α-cristobalite SiO2(101) surface with 4.9 single silanol groups per nm², band of the bend of OH bonded to Hf and Si (mixed with the Si-O stretch of O bonded to Hf and Si; 2 modes per cell) at the reacting site after the step O-HfBr3* + NH3 → O-HfBr2(NH2)* + HBr (earlier: HfBr4 binds at O-H and loses Br as HBr), 1.6 nm² cell
functional: r2SCAN+rVV10
remark: such values missed their lab check in r2SCAN+rVV10; the product may have lower forms
lowest harmonic normal-mode frequency within the band: 1027 cm^-1
ω_harm (highest mode of the band): 1052 cm^-1
vibrational wavenumber (harmonic, probing field normal to the surface): 1051 cm^-1
harmonic frequency ω as probed by a surface-parallel IR field: 1029 cm^-1

α-bismuth(III) telluride, interstitial Ta atom (Ta_{i})
functional: r2SCAN+rVV10 with HSE06 band edges
remark: a lower state may be missing; a further charge may be stable; this method missed its lab check
lowest stable defect charge state: 0.00 e

CO* on Ir(211) at a CO precoverage of 7.3 nm⁻², 1.09 nm² cell
functional: rev-vdW-DF2
remark: the layer rearranges into a higher form than its reference, and a lower one may exist; the layer has a lower arrangement that the search missed
Bader charge on the adsorbate (net): -0.24 e
ΔWF on adsorption: 0.11 eV
top harmonic vibrational frequency of the adsorbed species: 1821 cm^-1

gas-phase oxidative addition Ir(C2H4)Cp + N2H4 → Ir(C2H4)(NH2)2Cp
functional: ωB97X-D3(BJ)
N–N distance of the broken bond in the product: 2.61 Å
Mayer BO of the ruptured N-N bond at the product geometry: 0.00
shorter new Ir-N bond length in the product: 2.05 Å
MBO(Ir-N), shorter new bond, product: 0.90
bond length of the longer of the newly formed Ir-N bonds in the product: 2.06 Å
Mayer bond order, Ir–N (longer new bond, product): 0.87

monoclinic HfO2 (P21/c), In on Hf's site next to Ti on Hf's site, in its lowest form at each charge
functional: DD-r2SCAN
remark: not checked against measurements
relaxation volume ΔV_rel of the -1 charge state, Fermi energy at the valence band edge: -0.4 Å^3
ΔV_rel (q = -1, E_F = E_C): -1.6 Å^3
formation energy shift per percent of tensile biaxial (001) strain, q = -1, at E_F = E_V: 54 meV/%
strain derivative of the defect formation energy under uniaxial tension along [100], charge state -1, Fermi level at the VBM: -34 meV/%

non-crystalline In–Ga–Zn oxide with [In]:[Ga]:[Zn] = 5:1:3, In atom (with a share of the trapped electrons; neighbours O at 2.09, 2.09, 2.29 and 2.30 Å; nearest metal In at 2.84 Å; 2.01 Å from the defect) at an O vacancy holding one H (charge -1; as H on metal; the missing O was bonded to 2 In and 2 Zn; nearest metals In at 1.6 Å, In at 2.0 Å, Zn at 2.1 Å, Zn at 3.2 Å and Zn at 3.5 Å)
functional: LAK on r2SCAN geometries
remark: such values missed their lab check, which had only other elements; a learned potential made the glass; metals trap two of the electrons, and in HSE06 such forms are almost never as stable as charge +1
quadrupole coupling constant C_Q of ¹¹⁵In: -328 MHz
electric field gradient asymmetry parameter: 0.45

indium on the silicon site near the interface of a-SiO2 on a-InGaZnO4, 0.3 Å into the amorphous SiO2 from interface 2, at a site bonded to 4 O
functional: DFT-HSE06
remark: one site in one model
spin-only total magnetic moment of the supercell, charge state 0: 1 μ_B
distance from the In atom to its nearest bonded neighbor, O, in the 0 charge state: 1.943 Å
net atomic charge on the In atom from IAO population analysis, charge state 0: 1.31 e
largest Hirshfeld atomic magnetic moment, on O, in charge state 0: 0.79 μ_B

amorphous indium-zinc oxide (2:1 In:Zn), In atom (bonded to 6 O at 2.13 to 2.41 Å), defect-free, quenched sample 7
functional: LAK on r2SCAN geometries
remark: such values missed their lab check, which had only other elements; a learned potential made the glass
quadrupole coupling constant C_Q of ¹¹⁵In: 134 MHz

the gas-phase reaction Fe(iPr-amd)3 + H2O → Fe(OH)(iPr-amd)2 + HiPr-amd, iPr-amd: N,N'-diisopropylacetamidinato
functional: ωB97M-V//PBE0-D3(BJ)
remark: not checked against measurements; a ground state's spin is unsure
reaction Gibbs free energy at 298 K and 1 bar: -7 kJ mol⁻¹
reaction Gibbs free energy at 500 K and 1 bar: -26 kJ mol⁻¹

cubic Rh (rhodium metal) (#225), interstitial C paired with Cu substituting for Rh, 108-site supercell, 4.27 Å apart, sharing 1 host neighbour, C beside 6 Rh
functional: RPBE on rescaled r2SCAN geometries
remark: not checked against measurements
E_b (positive if bound): 0.025 eV

monoclinic zirconium dioxide, Nb-Si pair (NbZr–SiZr), in its lowest form at each charge
functional: DFT-HSE06
remark: not checked against measurements
relaxation volume ΔV_rel of the -1 charge state, Fermi energy at the valence band edge: 1.0 Å^3
ΔV_rel (q = -1, E_F = E_C): 1.5 Å^3

cubic Si (silicon) (#227), undissociated screw dislocation with interstitial W at its core,, Burgers vector 1/2⟨110⟩, line along ⟨110⟩, core structure: glide set, reconstructed with a double period, one defect per 15.4 Å of line
functional: HSE06 on r2SCAN geometries
remark: not checked against measurements
thermodynamically stable defect charge state at the core, midgap Fermi level: 0.00 e
equilibrium charge state q in the bulk for E_F = E_VBM + E_g/2: 0.00 e
charge transition level ε(0/-2) at the dislocation core, relative to the bulk VBM: 0.92 eV
ε(+1/0) − E_VBM in the bulk: 0.37 eV

ZnSe (zinc(II) selenide), Ti-on-Zn substitution (TiZn), in its lowest form at each charge
functional: DFT-HSE06
remark: not checked against measurements
relaxation volume ΔV_rel of the +1 charge state, Fermi energy at the valence band edge: 9.2 Å^3
ΔV_rel (q = +1, E_F = E_C): 20.8 Å^3
minimum dE_f/dε over defect orientations for biaxial tensile strain in the (001) plane, q = +1, E_F at the VBM: -36 meV/%
max. slope of formation energy vs. (001) biaxial tensile strain across orientational variants of the defect, q = +1, E_F = VBM: -19 meV/%
dE_f/dε for uniaxial stress ∥ [110] (ε > 0 in tension, q = +1, E_F = E_VBM, min. over orientations): -18 meV/%
strain coefficient of the formation energy (tension positive) for uniaxial loading along [110] with free lateral relaxation, most positive over orientations, charge +1, Fermi level at E_V: -9 meV/%

CH2NH_ads → CHNH_ads + H_ads on aluminum-terminated NiAl(100)
functional: harmonic transition-state theory on rev-vdW-DF2
remark: this method missed its lab check on barriers
log10(k_f/s⁻¹) at 200 °C: 6.4
log10(k_f/s⁻¹) at 300 °C: 7.6
log10(k_f/s⁻¹) at 400 °C: 8.5
log10 of the reverse reaction rate per site in s⁻¹ at unit coverages and 300 °C: 4.2
log10 of the reactive uptake coefficient per gas-surface collision at T = 300 °C: 0.0

Ni(acac)2* + O* → Ni(acac)* + CH3C(O)2CHC(CH3)O* on Ni(111), acac: acetylacetonate
functional: RPBE//rev-vdW-DF2
activation energy relative to the separately adsorbed reactants: 1.34 eV

monoclinic gallium(III) oxide, P-on-O substitution (PO), on the O site with 3 Ga neighbours at a mean 1.87 Å, net spin 1 μB at charge +2 and 0 μB at charge +1, in a metastable form at charge +2
functional: DD-r2SCAN
remark: one charge is never the lowest (negative U); the host also self-traps holes; such values missed their lab check
vertical emission energy for recombination of a valence band hole with the defect in charge state +1: 0.63 eV
vertical optical ionization energy, hole to the valence band, initial charge state +2: 3.00 eV

zinc-blende AlP (F-43m), La on Al's site, neutral, 1e20 defects/cm³
functional: r2SCAN + T-matrix and Boltzmann transport
remark: this method missed its lab check
average inverse relaxation time for phonon-defect scattering at 1 THz (mass term only): 0.75 ns⁻¹
average inverse relaxation time for phonon-defect scattering at 1.5 THz (mass term only): 6.3 ns⁻¹
average inverse relaxation time for phonon-defect scattering at 2 THz (mass term only): 53 ns⁻¹
average inverse relaxation time for phonon-defect scattering at 3 THz (mass term only): 180 ns⁻¹
average inverse relaxation time for phonon-defect scattering at 4 THz (mass term only): 71 ns⁻¹
average inverse relaxation time for phonon-defect scattering at 6 THz (mass term only): 61 ns⁻¹

wurtzite-phase Al0.67Sc0.33N (0001) layer between two grounded Ti-terminated TiN (111) contacts, 8 cation planes thick, ordered alloy with zigzag chains of the rarer cation, rock-salt TiN strained to fit the film, single domain, with 1/3 O added for each outermost cation at its top interface, at the bottom electrode
functional: RPBE on r2SCAN+rVV10 geometries
remark: the same calculation in r2SCAN+rVV10 missed its lab check; the electrode is strained by up to 5.6%; an interface reacted; sensitive to spin; carriers spilled into the film in r2SCAN+rVV10, so barriers and fields reflect a pinned band edge, not the interface; includes any change in the interface's bonding
Δφ_Bn on switching P from pointing toward the electrode to pointing away from it: -1.10 eV

Ru(0001), with a quarter layer of O in hcp hollows (2×2), band of the umbrella of CH3 bonded to N (mixed with the antisymmetric deformation of CH3 bonded to N; one mode per cell) at the reacting site after the step SiMe3(NMe2) → SiMe3* + NMe2*, 1.0 nm² cell
functional: DFT-PBEsol
remark: not checked against measurements; the product may have lower forms
infrared band strength per cell for out-of-plane polarisation: 0.2 km/mol

•N≡Ga3 dangling bond with an added F, near the interface of SiO2 on polar-face GaN, 1.1 Å into the GaN from interface 2, the N face, (000-1), of GaN against SiO2
functional: TASK
remark: one site in one model; shallow levels aren't counted; a lower structure may be missing; the passivant doesn't stay bonded at the defect; the defect moves or rebonds away from this site
stable charge state at the VBM of GaN: 0.00 e
thermodynamically stable charge state at E_F = E_CBM in GaN: -2 e

2H-phase MoS2 (P63/mmc) with 1% Br-for-S substitution (dopant concentration 3.7×10²⁰ cm⁻³), bulk layered crystal, periodic array of neutral dopants, at the undoped r2SCAN+rVV10 lattice, site symmetry m, no spin-orbit coupling
functional: LAK on r2SCAN+rVV10 geometries
remark: not checked against measurements; another form is close in energy, and other methods may prefer it
electron–dopant scattering potential (rms matrix element × cell volume) for states 0.79 Å⁻¹ apart and 0.01 eV from the band edge: 61 eV Å³

glassy As2Se3, reaction Se-Se + H2O → Se-OH + H-Se of one molecule with one Se-Se bond, at one 2.46 Å bond picked for a low transition state, with the attacked Se bonded to 1 As and 1 Se, and the leaving Se to 1 As and 1 Se at an angle of 80° to the bond
functional: r2SCAN on r2SCAN+rVV10 geometries
remark: barely checked against measurements; a learned potential made the glass; probably about 0.2 eV too low, to judge by coupled cluster on molecules
transition-state energy relative to the gas-phase molecule and pristine glass: 1.34 eV
ΔE‡ relative to the molecule's lowest minimum beside the bond: 1.37 eV

CHCCHCHCHC on the Ni/Si-terminated NiSi(010) surface (b < a < c setting)
functional: rev-vdW-DF2
remark: the surface itself rearranges
shortest C–Si bond length between adsorbate and surface: 1.84 Å
shortest C–Ni bond length between adsorbate and surface: 2.04 Å
max. C-C bond length (adsorbate): 1.46 Å

trigonal Ni-Al compound Ni2Al3 (#164), Mn diffusion via vacancies, on Al's site, paired with a vacancy of Al
functional: RPBE on r2SCAN geometries
remark: not checked against measurements
solute–vacancy binding energy (positive = attractive): 0.03 eV

SiH3SiH2SiH2* on Si-terminated NbSi2(10-12) precovered with 13.7 Si*/nm², 1.53 nm² cell
functional: optB88-vdW//rev-vdW-DF2
remark: the same calculation in rev-vdW-DF2 missed its lab check on clean surfaces; an adsorbed state may be short-lived; the layer has a lower arrangement that the search missed
E_ads − E_ads(clean surface), positive if weaker: 0.42 eV

non-crystalline In–Ga–Zn oxide with [In]:[Ga]:[Zn] = 1:3:6, O atom (bonded to 2 In and 1 Zn; to 2 In, 1 Ga and 1 Zn without the defect; 2.80 Å from the defect) at an O vacancy (charge +2; the missing O was bonded to 3 In and 1 Zn; nearest metals Zn at 2.4 Å, In at 2.4 Å, In at 2.5 Å, In at 2.7 Å and In at 2.9 Å)
functional: HSE06 on r2SCAN geometries
remark: such values missed their lab check; a learned potential made the glass; includes a lasting rearrangement of the glass
nuclear quadrupole coupling constant C_Q of ¹⁷O: 3.89 MHz

adsorbate-free Mo (110) facet, C atom (bonded to 3 H and Pt, and to Mo of the surface; one of 2 alike) of intact adsorbed Pt(MeCp)Me3, coverage 0.89 per nm²
functional: PBEsol ΔSCF on r2SCAN+rVV10 geometries
remark: not checked against measurements; partly dissociated, with a bond stretched by over 18%
C 1s XPS chemical shift vs. C bonded to 3 H and Pt in gas-phase (MeCp)PtMe3 (adsorbate-free surface work function added): -0.57 eV

hydroxylated α-Al2O3(0001) surface with 15.3 bridging OH groups per nm², B atom (in BCl; bonded to Cl, and to 3 O of the surface) of the adsorbed product of the step O-H* + O-BCl2* → (O)2BCl* + HCl (earlier: BCl3 binds at O-H and loses Cl as HCl), coverage 0.73 per nm²
functional: PBEsol ΔSCF on r2SCAN+rVV10 geometries
remark: not checked against measurements; the product may have lower forms
B 1s BE shift from B with 3 bonded Cl neighbors in BCl3 vapor: -3.34 eV

zb-AlN:B,Gd with B on 4.17% and Gd on 4.17% of cation sites, stress-free, one quasi-random Al44B2Gd2N48 cell
functional: r2SCAN+rVV10
volume per cation: 20.94 Å^3

cubic Sc-Al compound ScAl (#221), Ag diffusion via vacancies, on Sc's site, paired with a vacancy of Sc, rich limits set by the pure elements or spontaneous vacancies, ignoring other compounds
functional: PBEsol on r2SCAN geometries
remark: the same calculation in r2SCAN missed its lab check; the whole cell distorts, so it may depend on the cell's size; an upper bound; diffusion in real samples may be far faster
activation energy for diffusion including vacancy formation in the scandium-rich limit: 2.84 eV
activation energy for diffusion including vacancy formation in the aluminum-rich limit: 1.91 eV

SiHCl3(ads) → SiCl3(ads) + H(ads) on CoSi2(111) (Si termination, Si precoverage 16.1 nm⁻²), 1.12 nm² cell
functional: harmonic transition-state theory on RPBE//rev-vdW-DF2
remark: may be too fast, as any rise to the separated fragments isn't counted; the reactant is unbound in this method, so this means little
log10(k_f/s⁻¹) at 200 °C: 4.3
log10(k_f/s⁻¹) at 300 °C: 5.7
log10(k_f/s⁻¹) at 400 °C: 6.7

reaction Ta(NH2)Cp2* → TaCp2(NH)* + H* on N-terminated ε-TaN(10-11)
functional: harmonic transition-state theory on r2SCAN+rVV10//rev-vdW-DF2
remark: the same calculation in rev-vdW-DF2 missed its lab check on barriers
log10(k_f/s⁻¹) at 200 °C: 2.0
log10(k_f/s⁻¹) at 300 °C: 4.1
log10(k_f/s⁻¹) at 400 °C: 5.5
log10 of the reverse reaction rate per site in s⁻¹ at unit coverages and 300 °C: -9.4